1. Re at the Σ13 (510)[001] symmetric tilt grain boundary in bcc Mo, one solute atom per 0.76 nm²: DFT-r2SCAN (remark: only its sign was checked against measurements) Rice-Wang strengthening energy per solute atom (positive = strengthening, negative = embrittling), solute in its most stable site on either fracture surface 0.16 eV, change in work of separation per unit area (solute at its most stable site on either fracture surface) 0.03 J m-2